At the PET-OMAD-S (machine-learned potential) level, Y5N4 (space group R-3m, no. 166) (remark: doubtful: it includes the strain energy of another functional's geometry) shows a ΔEf of -1.7 eV atom⁻¹.

At the r2SCAN+SOC level, ordered Hf0.5Zr0.5Rh3 (space group P4/mmm, no. 123) shows a ΔEf of -0.8 eV atom⁻¹.